Simulation summary

crystal, case, method, remark, total energy referenced to the polar state [meV per 5-atom cell]
an α-In2Se3-type monolayer of Al2Se3, "in a form with sixfold metals and the middle anion centred (AbCaB), on its own relaxed lattice", PBEsol, not checked against measurements, 59.76
"AlGaSe2Te monolayer (α-In2Se3 type, Se-Al-Te-Ga-Se bottom to top)", "reference: polar form with bottom tetrahedral metal, AbCaB configuration with both cations octahedral and the middle anion centred, at the polar form's lattice constant", HSE06 on r2SCAN+rVV10 geometries, not checked against measurements; the polar form is unstable, 10.67
"α-In2Se3-type Ga2Se2Te QL, atomic order Se-Ga-Te-Ga-Se (bottom first)", "in a form with sixfold metals and the middle anion off-centre, on its own relaxed lattice", PBEsol, "not checked against measurements; rough, as the gap is nearly or fully closed; the gap closes away from the polar form, so it's sensitive to the k-mesh; the polar form is unstable", -16.53
AlGaTe3 quintuple layer of α-In2Se3 type (Te-Ga-Te-Al-Te from the top), "the polar form is the one with its fourfold metal below, in a form with one fourfold metal, as in the reversed form, but sheared, on its own relaxed lattice", PBEsol, "not checked against measurements; rough, as the gap is nearly or fully closed; the gap closes away from the polar form, so it's sensitive to the k-mesh; the polar form is unstable", -257.41
"AlGaSSe2 monolayer (α-In2Se3 type, Se-Al-S-Ga-Se bottom to top)", "also polar but AbBaC-stacked, fixed at the polar form's lattice parameter, the polar form having its fourfold metal underneath", LDA, not checked against measurements, 3.87
an α-In2Se3-type monolayer of In2Se2Te (Se-In-Te-In-Se from the bottom), "in a form with sixfold metals and the middle anion off-centre, on its own relaxed lattice", PBEsol, "not checked against measurements; rough, as the gap is nearly or fully closed; the gap closes away from the polar form, so it's sensitive to the k-mesh", -96.36
"AlGaS2Se monolayer (α-In2Se3 type, S-Al-Se-Ga-S bottom to top)", "reference: polar form with bottom tetrahedral metal, AbCaB configuration with both cations octahedral and the middle anion centred, at the polar form's lattice constant", r2SCAN+rVV10, not checked against measurements, 55.97
"GaInSeTe2 monolayer (α-In2Se3 type, Te-Ga-Se-In-Te bottom to top)", "AbBaC-stacked polar form on its own relaxed lattice, the reference polar form having its fourfold metal below", r2SCAN, "not checked against measurements; the gap closes away from the polar form, so it's sensitive to the k-mesh", 17.43
α-In2Se3-type In2SSe2 monolayer ordered S-In-Se-In-Se upward, "the polar form is the one with its fourfold metal below, in a form with sixfold metals and the middle anion off-centre, on the polar form's lattice", r2SCAN, not checked against measurements, 15.95
"AlInSe2Te monolayer (α-In2Se3 type, Se-Al-Te-In-Se bottom to top)", "also polar but AbBaC-stacked, fixed at the polar form's lattice parameter, the polar form having its fourfold metal underneath", r2SCAN, not checked against measurements, -17.58
α-In2Se3-type Ga2SeTe2 monolayer ordered Se-Ga-Te-Ga-Te upward, "reference: polar form with bottom tetrahedral metal, AbCaB configuration with both cations octahedral and the middle anion centred, at the polar form's lattice constant", PBEsol, "not checked against measurements; rough, as the gap is nearly or fully closed; the gap closes away from the polar form, so it's sensitive to the k-mesh", 127.90
"α-In2Se3-type Al2Se2Te QL, atomic order Se-Al-Se-Al-Te (bottom first)", "reference: polar form with bottom tetrahedral metal, AbCaB configuration with both cations octahedral and the middle anion centred, at the polar form's lattice constant", LDA, "not checked against measurements; the gap closes away from the polar form, so it's sensitive to the k-mesh", 249.64